Compound; System; Functional; Remark; Result
Au_4 cluster on α-cristobalite SiO2(101) functionalized with F at 4.9 per nm²; lowest form found, unreacted with the surface; PBEsol; the same calculation in r2SCAN+rVV10 missed its lab check; "E_b = [n E_adatom/slab − E_cluster/slab − (n − 1) E_slab]/n 1.75 eV; energy cost of splitting off one atom as an isolated adatom 2.83 eV; per-atom energy with the bulk metal as zero 1.88 eV; mean adsorption energy per atom relative to free atoms (positive = exothermic) 1.86 eV; reaction energy for dissociation into adsorbed fragments of 2 and 2 atoms 1.44 eV"
a 4-atom In cluster on a free monolayer of MoS2, with one top S in 16 missing; lowest form found, unreacted with the surface; PBEsol; "the same calculation in r2SCAN+rVV10 missed its lab check; each separated part has a vacancy of its own; the flat form isn't level"; "E_b = [n E_adatom/slab − E_cluster/slab − (n − 1) E_slab]/n -0.14 eV; energy cost of splitting off one atom as an isolated adatom -0.14 eV; reaction energy for dissociation into adsorbed fragments of 2 and 2 atoms -0.08 eV"
adsorbed indium cluster of 6 atoms on clean MgO(100); lowest form found, unreacted with the surface; rev-vdW-DF2; the same calculation in r2SCAN+rVV10 missed its lab check; "E_b = [n E_adatom/slab − E_cluster/slab − (n − 1) E_slab]/n 1.09 eV; energy cost of splitting off one atom as an isolated adatom 1.50 eV; mean adsorption energy per atom relative to free atoms (positive = exothermic) 1.80 eV; reaction energy for dissociation into adsorbed fragments of 4 and 2 atoms 1.12 eV; reaction energy for dissociation into adsorbed fragments of 3 and 3 atoms 2.02 eV"
5-atom Mo cluster on a single sheet of h-BN; lowest form found, unreacted with the surface; r2SCAN+rVV10; this method missed its lab check; "E_b = [n E_adatom/slab − E_cluster/slab − (n − 1) E_slab]/n 2.31 eV; energy cost of splitting off one atom as an isolated adatom 3.30 eV; per-atom energy with the bulk metal as zero 3.43 eV; mean adsorption energy per atom relative to free atoms (positive = exothermic) 2.56 eV; reaction energy for dissociation into adsorbed fragments of 3 and 2 atoms 3.94 eV"